Calculations on the initial uptake of tetrakis(ethylmethylamido)hafnium with no inhibitor on Si(100)-(2×1) surface with two H per dimer (one on each atom) versus an amorphous SiO2 surface with 4.1 OH sites per nm² (precursor pressure at the surface 10 Pa) with transition-state theory on rev-vdW-DF2//r2SCAN+rVV10 (no better than guessing on published processes) (remark: this method missed its lab check on sticking probabilities; first steps on ideal surfaces, not a film's selectivity; one patch of a glass that a learned potential made; the slab has a lower form; this approach missed its lab check on selectivity; uptake on SiO2 may be too high) yield a log10 of the uptake rate on H-terminated Si over that on SiO2 (150 °C) of -7.4, a log10 of the uptake rate on H-terminated Si over that on SiO2 (250 °C) of -7.6 and a log10 of the uptake rate on H-terminated Si over that on SiO2 (350 °C) of -7.8.